Computed values

| Formula | Symmetry | Functional | Result |
|---|---|---|---|
| Au2Pd5Y | No. 139 | r²SCAN | reflectance at 450 nm 53 %; reflectance at 550 nm 55 %; reflectance at 633 nm 59 %; reflectance at 650 nm 60 % |
| Sn2AlMgBa | No. 119 | r²SCAN | stiffness matrix element C11 71.1 GPa; stiffness matrix element C12 26.6 GPa; stiffness matrix element C13 33.5 GPa; stiffness matrix element C33 52.2 GPa; stiffness matrix element C44 16.4 GPa; stiffness matrix element C66 24.3 GPa |